Within PBE, CoNiCu (I4mm) (remark: doubtful: it includes the strain energy of another functional's geometry) is found to have a formation energy per atom of 0.09 eV atom⁻¹.
La substituting for Y in rock-salt YSb (Fm-3m) (1 in 16) was studied in PET-MAD-S 1.6 (machine-learned potential), where its substitution energy equals -0.12 eV.
Within r2SCAN+rVV10, the (11$\bar{2}$0) AlB2-type ThAl$_{2}$ surface (11.0 Å slab) is found to have a surface energy of 1.69 J/m^2.
ordered Sc$_{0.5}$In$_{0.5}$N (Cm) was studied in vdW-DF-cx, where its m$_{e}$* equals 0.47 m_e.
The (11-20) surface of MgCd2S2Se (P3m1) (8.4 Å film) was studied in PBE, where its ionization potential equals 6.12 eV.
Within LDA, the (010) In$_{4}$AlP$_{3}$As$_{2}$ surface (Cm) (4.2 Å slab) is found to have a CBM depth below vacuum of 3.77 eV.
A $\mathrm{Ge_{Sn}}$ center in A15 Zr$_{3}$Sn (12.5% Ge-doped) was studied in PBEsol, where its DOS within ~0.4 eV of E$_{F}$ equals 1.261 states/eV per atom.
Within r2SCAN, a $\mathrm{v_{V}}^{×}$ center in tetragonal scheelite BiVO$_{4}$ (periodic cell with 24 atoms) is found to have a total spin moment per cell of 1 Bohr magnetons and a largest atomic spin magnetic moment of 0.172 Bohr magnetons.
the (010) BaSe$_{2}$ surface (C2/c) (9.6 Å slab) was studied in LDA, where its calculated direct band gap equals 0.827 eV.
Within PBE, the (10$\bar{1}$0) CV$_{2}$ surface (P$\bar{3}$m1) (9.9 Å slab) is found to have a work function of 2.77 eV.
A neutral F vacancy (next to 2 Mg and 1 Zn) in MgZnF4 (Cmmm) (under -2% of biaxial strain in the (001) plane ({001} on the underlying tetragonal axes), 24-atom cell) was studied in TPSS, where its largest atomic spin magnetic moment equals 0.269 Bohr magnetons.
α-MoTe$_{2}$ was studied in vdW-DF-cx, where its m$_{e}$* equals 0.51 m_e.
A $\mathrm{Si_{P}}$ center (8-fold site) in Sr$_{3}$P$_{4}$ (Cc) (1 out of 16) was studied in PBEsol, where its substitution energy equals 1.20 eV.
the (110) c-BN surface (3.8 Å slab) was studied in PET-MAD-S 1.6 (machine-learned potential), where its surface energy equals 3.17 J/m^2.
α-cristobalite-like CO$_{2}$ was studied in HSE06, where its calculated band gap equals 8.90 eV.
Within PBE, the (001) CoGa$_{2}$ surface (P4/mmm) (22.8 Å slab) is found to have a DOS within ~0.2 eV of E$_{F}$ of 0.541 states/eV per atom.